Calculated properties

| compound | space group | method | result |
|---|---|---|---|
| Co2Cs2O5 | R32, no. 155 | r2SCAN+U | crystal density 3.85 g/cm^3; energy above the lowest-energy combination of other phases 82 meV per atom |
| Cs2O4Te | Pnma, no. 62 | r2SCAN+rVV10 | crystal density 4.73 g/cm^3; energy above the lowest-energy combination of other phases -93 meV per atom; cohesive energy per atom 3.79 eV/atom |
| Ag2Li3Sb | P-62m, no. 189 | r2SCAN | crystal density 5.56 g/cm^3; energy above the lowest-energy combination of other phases 261 meV per atom; cohesive energy per atom 2.40 eV/atom; Fermi-level density of states 0.28 per eV per atom |
| BNTa3 | Pnma, no. 62 | PBE | crystal density 14.88 g/cm^3; energy above the lowest-energy combination of other phases 37 meV per atom; cohesive energy per atom 8.03 eV/atom; Fermi-level density of states 0.39 per eV per atom |